Within B2GP-PLYP-D3(BJ)//ωB97X-D3(BJ), the gas-phase dissociative ionization e⁻ + Ti(OMe)2 → Ti(OMe) + OCH3⁺ (rearranged) + 2 e⁻ (remark: not checked against measurements; a ground state's spin is unsure) is found to have a thermochemical threshold energy at 0 K of 12.30 eV. An O atom (bonded to 1 In and 3 Zn; 3.33 Å from the defect) at an O vacancy holding one H (charge +1; as H on metal; the missing O was bonded to 3 In and 1 Zn; nearest metals Zn at 2.1 Å, In at 2.1 Å, In at 2.6 Å, In at 3.1 Å and In at 3.2 Å) in amorphous indium-zinc oxide (1:2 In:Zn) was studied in LAK on r2SCAN geometries (remark: such values missed their lab check; a learned potential made the glass), where its quadrupole coupling C_Q of ¹⁷O equals -2.19 MHz. the gas-phase reaction NbF5 → NbF4 + F was studied in RPBE//PBE0-D3(BJ) (remark: not checked against measurements), where its reaction enthalpy at 298 K equals 513.3 kJ/mol. Within ωB97M-V//r2SCAN+rVV10, HfCp2Cl2 adsorbed on bare monoclinic WO3(001) (coverage 0.92 per nm², reacted: split into HfC10H10Cl (on O and W) and Cl (on W), 1 Hf-Cl bond opened) (remark: not checked against measurements; other products may be lower) is found to have a reactive adsorption energy from the gas (negative if exothermic) of -1.61 eV.